Calculated properties

crystal & space group & functional & near-Fermi-level density of states (DOS, window half-width ≈ 0.2 eV) [states/eV per atom] \\
\hline
Ag$_{4}$Ba$_{2}$InPb$_{3}$ & P$\bar{4}$m2 & MS-B86bl & 0.504 \\